- MnCoNi2 [Pmmm], -1% uniaxial strain along [100]: PBEsol longest center-to-vertex distance in the Co coordination polyhedron 2.468 angstrom, mean transverse strain ε_trans 0.239 %
- Nb4VN5 [I4/mmm], +3% biaxial strain in the (100) plane: optB86b-vdW net magnetic moment μ 0.14 μB/atom